With HSE06@PBE, we obtain for NaPO3 [R3m] (on the lattice of AgPO3) a theoretical band gap of 4.57 eV.
With PET-OMat-S (machine-learned potential), we obtain for AlCr6SiC4 [P-6m2] a Voigt–Reuss–Hill shear modulus of 117.2 GPa, a Hill-averaged Young's modulus of 294.1 GPa, a second-order elastic constant C11 of 344.7 GPa, a second-order elastic constant C12 of 100.9 GPa, a second-order elastic constant C13 of 136.9 GPa and a second-order elastic constant C33 of 364.5 GPa.
With DFT (PBEsol), we obtain for ordered In0.75Ga0.25N [Pm] (under +1.2% shear between [010] and [100]) a theoretical band gap of 0.00 eV.
With RPBE, we obtain for Cd4SSe3 [Cm] (+3% uniaxial strain along [010], other dimensions held) a theoretical minimum direct band gap of 0.729 eV.